* tetragonal YTh (space group P4/mmm, #123): LDA (remark: doubtful: it includes the strain energy of another functional's geometry) mixing energy relative to Th and Y in the Fm-3m structure 31.27 meV per atom